Simulation summary

Calculations on a sheet of PdZrWS6 (Cm) (1 layer) with PBE+D3(BJ) (remark: doubtful) yield an electron work function of 5.87 eV.

With GGA-PBE, we obtain for the (110) surface of Hf2Au (I4/mmm) (6.8 Å film) an electron work function of 3.85 eV.

With GGA-PBEsol, we obtain for the NiAs-type PtBi (101̄0) surface (3.8 Å film) an electron work function of 4.72 eV.

With GGA-PBEsol, we obtain for the Zr₃CN₂ (001) surface (Immm) (19.5 Å film) an electron work function of 2.55 eV.

Calculations on a (100) film of ScAg2 (about 7 Å thick, with Hg for the outermost Ag) with GGA-PBE yield an electron work function of 3.95 eV.

With LDA, we obtain for the (100) surface of orthorhombic PtSi (Pnma) (8.4 Å film) an electron work function of 5.20 eV. When PtSi (Pnma) is measured, the work function is 4.97 eV.

Calculations on a 2D sheet of CrNbSe₄ (Pmn2₁) (2 layers) with WC yield an electron work function of 5.19 eV.

With PW91, we obtain for the HfTiSi₂ (100) surface (Pmn2₁) (5.6 Å film) an electron work function of 3.97 eV.

With GGA-PBEsol, we obtain for the ZrTiVN₃ (112̄0) surface (P3m1) (9.1 Å film) an electron work function of 3.07 eV.

With PBE+D3(BJ), we obtain for a 2D sheet of HfSeTe (P3m1) (1 layer) an electron work function of 4.71 eV.

Calculations on the LiNi₂Sn (110) surface (Fm3̄m) (6.4 Å film) with GGA-PBE yield an electron work function of 4.12 eV.

With r²SCAN, we obtain for the (001) surface of PdAs2 (Pa-3) (9.1 Å film) an electron work function of 5.03 eV.

With GGA-PBEsol, we obtain for the C54 TiSi₂ (001) surface (Fddd) (12.8 Å film) an electron work function of 3.71 eV. Experimentally, TiSi2 (Fddd) has a work function of 3.95 eV.

With GGA-PBEsol, we obtain for the MgIn₂N₂ (112̄0) surface (R3̄m) (10.0 Å film) (remark: doubtful) an electron work function of 4.02 eV.

Calculations on the hexagonal MnCoGe (112̄0) surface (P6₃/mmc) (4.1 Å film) with GGA-PBE yield an electron work function of 4.53 eV.

Calculations on the Cu3Au-type Pt₃Zn (111) surface (11.2 Å film) with GGA-PBEsol yield an electron work function of 5.30 eV.

With GGA-PBE, we obtain for the Rh₂SiGe (010) surface (Pmc2₁) (12.9 Å film) an electron work function of 4.29 eV.

With GGA-PBE, we obtain for the LaNiZnSi (100) surface (Cmmm) (10.4 Å film) an electron work function of 3.59 eV.

Calculations on the WMo₂ (001) surface (Fmmm) (13.5 Å film) with GGA-PBE yield an electron work function of 4.50 eV.

With GGA-PBEsol, we obtain for the Si₃C₂Sn (112̄0) surface (P3m1) (7.0 Å film) an electron work function of 4.38 eV.

Calculations on a thin film exposing the (100) face of MnAlGe (about 8 Å thick, with Hf for the outermost Mn) with GGA-PBEsol yield an electron work function of 3.56 eV.

With GGA-PBE, we obtain for the CoFe (100) surface (Cmmm) (8.5 Å film) an electron work function of 4.04 eV.

With LDA, we obtain for a 2D sheet of TiSn₂Se₆ (C2/m) (1 layer) an electron work function of 5.82 eV.

With r²SCAN, we obtain for the V₂RuCoGe₂ (100) surface (Pmn2₁) (7.6 Å film) an electron work function of 4.67 eV.

Calculations on a (10-10) film of TaNb2N3 (about 7 Å thick ({11-20} on the underlying hexagonal axes), with As for the outermost N) with GGA-PBE yield an electron work function of 4.24 eV.

With GGA-PBE, we obtain for a neutral vacant selenium site in a sheet of ZrSnS₂Se₂ (36-atom cell) an electron work function of 5.57 eV.

With RPBE, we obtain for the (110) surface of Fe3Sn (Fm-3m) (8.4 Å film) an electron work function of 4.16 eV.

Calculations on the (0001) surface of hcp Rh (P63/mmc) (10.8 Å film) with GGA-PBEsol yield an electron work function of 5.34 eV. As measured, Rh (phase not stated) has a work function of 4.8 eV (Richardson constant also fitted, thermionic emission).

With PBE+D3(BJ), we obtain for a sheet of NbWS4 (Pmma) (2 layers) an electron work function of 5.91 eV.

With GGA-PBE, we obtain for the hexagonal MoP (112̄0) surface (9.7 Å film) an electron work function of 4.57 eV.

With PW91, we obtain for the (10-10) surface of hexagonal NiSe (P63/mmc) (12.5 Å film) an electron work function of 5.00 eV.

Calculations on an aluminum atom occupying a lead lattice site in a sheet of PbO (6.25% Al) with PBE+D3(BJ) yield an electron work function of 2.25 eV.